Computed values

YSc2Al2N5 (R3m), R3m order with 10% unlike pairs by WC -> density of states within about 0.4 eV of the Fermi level 0.040 states/eV per atom
Al3In3N4As2 (P3m1) by LAK -> density of states within about 0.4 eV of the Fermi level 0.044 states/eV per atom
tungsten carbide (P63mc) by TPSS -> density of states within about 0.4 eV of the Fermi level 0.488 states/eV per atom
manganese disulfide (Pa-3) by LDA (remark: doubtful: the average over energy may be far from the value at the Fermi level itself, and can even change the other way) -> density of states within about 0.4 eV of the Fermi level 0.769 states/eV per atom
tungsten triselenide (P6/mmm) by r2SCAN -> density of states within about 0.4 eV of the Fermi level 0.658 states/eV per atom
NiAs-type chromium antimonide, collinear AFM, moments changing sign from one (10-10) plane to the next by PBE -> density of states within about 0.4 eV of the Fermi level 0.685 states/eV per atom, largest spin moment on one atom 2.672 μB, energy relative to the ferromagnetic start 92.43 meV per Cr atom; vs experiment: CrSb (NiAs type, P63/mmc): ordered moment 2.8 μB (for Cr, neutron diffraction)
Ti2ZrHfSi8 (Cm), at 6 GPa by LDA -> density of states within about 0.4 eV of the Fermi level 0.265 states/eV per atom
Ta2ZrHfTe8 (P2/m), +1.2% [010] uniaxial strain by r²SCAN+D3(BJ) -> density of states within about 0.4 eV of the Fermi level 0.428 states/eV per atom, energy relative to the unstrained cell 0.828 meV/atom, uniaxial stress, positive in tension 0.881 GPa